Formula, Symmetry, Case, Functional, Remark, Substitutional energy [eV]
KNaTa₂O₆, "Fm3̄m, #225", "substitutional Cs impurity at the K site (Cs_K), substituted fraction x = 1/4", SCAN, doubtful: it includes the strain energy of another functional's geometry, 1.81